Computed values

Task: estimate the r2SCAN result for Ge at the Rh(111)/TiN(111) coincidence interface with Ti-terminated TiN (one impurity atom per 1.00 nm², near-coincidence match of 16:13 surface cells, in-plane rotation 13.9°, misfit accommodated by straining TiN -0.4% and -0.4%) (remark: not checked against measurements; an idealized interface, with no sites tried inside the TiN).
Answer: segregation energy from a substitutional site in bulk Rh (negative if bound) (most stable site) -0.09 eV

Q: What does r2SCAN give for silver at the Σ7 (321)[-111] symmetric tilt grain boundary in fcc rhodium (most compressed Rh substitutional site, solute coverage 1/0.81 nm⁻²) (remark: this method missed its lab check)?
A: The segregation energy from a substitutional site in bulk Rh (negative if bound) is 0.06 eV.